First-principles data

Within HSE06 + one-dimensional multiphonon theory, Ag on Ga's site in beta-Ga2O3 (C2/m) (on the Ga site with 6 O neighbours at a mean 2.00 Å, net spin 0 μB at charge +2 and 1 μB at charge +1) (remark: the host also self-traps holes; the repulsion is overstated; depends on where the coupling is taken; such values missed their lab check badly, and real capture can be far faster) is found to have a hole capture cross-section σ_p at 300 K via direct multiphonon emission, defect charge q = +1 before capture of 2.3e-21 cm², a hole capture cross-section σ_p at 150 K via direct multiphonon emission, defect charge q = +1 before capture of 3.2e-23 cm², a hole capture cross-section σ_p at 450 K via direct multiphonon emission, defect charge q = +1 before capture of 1.9e-20 cm², a hole capture coefficient C_p at 300 K by direct multiphonon capture, initial charge state +1 of 1.4e-14 cm³/s and an activation energy of the hole capture cross section near 300 K for charge state +1 of 0.15 eV.